Calculated properties

[DFT (r2SCAN)] Fe8ZnC (C2/m): ΔHf = 0.1 eV atom⁻¹
[DFT (PBE)] CdAlIrS4 (Imma, orthorhombic): ΔHf = -0.7 eV atom⁻¹
[r2SCAN+U] Li3Ni2In3O8 (C2, monoclinic): ΔHf = -1.8 eV atom⁻¹
[DFT (r2SCAN)] UZrN2 (R-3m, rhombohedral): ΔHf = -1.8 eV atom⁻¹